Simulation summary

crystal; case; functional; d_min(H–Ga) at the defect (64-atom host supercell, 1 k-point) [angstrom]; total spin moment m_spin [Bohr magnetons]
GaSb; H_i-Ga_Sb associate, charge state -1, Cs symmetry, close to C3v; r2SCAN meta-GGA; 1.623; 0